Calculated properties

With HSE06, we obtain for a neutral carbon-on-silicon antisite defect (C_Si) in C3Si in P-4m2, No. 115 (biaxially strained by +1% in the (001) plane, cell of 32 atoms) a theoretical maximum gap around the Fermi energy of 2.603 eV and a theoretical E_gap (HOMO-LUMO) of 2.603 eV.

Calculations on ScIn3O6 in R3 with GGA-PBEsol yield an ε(0) of 14.4.

With MACE-MPA-0 (machine-learned potential), we obtain for Ca2Ni5Zn5 in P-3m1, No. 164 a volume of 15.4 Å³/atom.

Calculations on a neutral antimony-site vacancy (V_Sb) (site 2 of 2) in PtGeSb2Te5 in P3m1, No. 156 (cell size N_atoms = 36) with rev-vdW-DF2 yield a density of states N(E) averaged over approximately EF ± 0.4 eV of 0.479 states/eV per atom.

With GGA-PBE, we obtain for the (110) surface of chalcopyrite MgSnAs2 in I-42d (6.5 Å film) an ionisation energy of 5.09 eV.

Calculations on a (1 0 0)-oriented surface of TiMoN in I-4m2, No. 119 (t_film = 4.2 Å) with LDA yield a density of states N(E) averaged over approximately EF ± 0.2 eV of 0.744 states/eV per atom.

Calculations on HfZrN2Cl2 in C2/m with PBE+D3(BJ) yield a reciprocal of the direction-averaged inverse hole effective mass of 0.949 m_0.

With GGA-PBEsol, we obtain for a neutral interstitial hydrogen atom (H_i) in PbGeO3 in C2/m, No. 12 (30-atom simulation cell, with respect to the elemental phases) a defect formation enthalpy ΔHf of -0.07 eV.

Calculations on a (11-20)-oriented surface of CdInAlO4 in R3m, No. 160 (t_film = 6.7 Å) with GGA-PBE yield an EA of 4.78 eV.

With GGA-PBEsol, we obtain for a neutral Cs vacancy in Cs2PdCl4 in P4/mmm (28-atom cell) an average outward movement of the atoms coordinating the defect site of 0.077 Å and a greatest distance moved by any host atom of 0.157 Å.

Calculations on an isolated sheet of ordered Sb2Se1.5Te1.25S0.25 with LDA yield a ΔEf of -0.12 eV/atom.

With r²SCAN, we obtain for a rubidium substitutional on cesium (Rb_Cs) in CsCd4As3 in P4/mmm, No. 123 (on 1 of 4 sublattice sites) a cell parameter a of 4.535 Å, a unit-cell edge length c of 10.89 Å, a ⟨d⟩ from the doped site to its 20 NNs of 4.184 Å and a relative change in volume per atom of -0.747 %.

Calculations on a neutral germanium vacancy (V_Ge) in Ge-I (cell size N_atoms = 54) with GGA-PBEsol yield an average outward movement of the atoms coordinating the defect site of -0.426 Å and a greatest distance moved by any host atom of 0.426 Å.

With HSE06, we obtain for a neutral zinc-site vacancy (V_Zn) (site 4 of 4) in ordered ZnS0.75Se0.25 in P3m1, No. 156 (cell size N_atoms = 32) (remark: doubtful: the moment doesn't fit the electron count, so bands are partly filled on this k-mesh) a theoretical maximum gap around the Fermi energy of 2.889 eV, a theoretical E_gap (HOMO-LUMO) of 0.000 eV, a cell spin magnetic moment of 1 μB and a maximum site-projected spin moment of 0.248 μB.

Calculations on a zinc substitutional on indium (Zn_In) (next to 1 As and 3 P) in In3P2As in P3m1, No. 156 (16.7% Zn substitution) with GGA-PBEsol yield a cell parameter a of 4.138 Å, a unit-cell edge length c of 10.14 Å, a ⟨d⟩ from the doped site to its 4 NNs of 2.443 Å and a relative change in volume per atom of -4.246 %.

Calculations on HfSSe in P3m1, No. 156 with GGA-PBE yield an electron band mass of 0.50 m_0.